Calculated properties

| formula | space group | case | functional | Bader charge of the Na atom in charge state +1 [e] |
|---|---|---|---|---|
| tetragonal MgSe$_2$Zn | P$\bar{4}$m2 | interstitial Na, chemically ordered alloy | r2SCAN+rVV10 | 0.81 |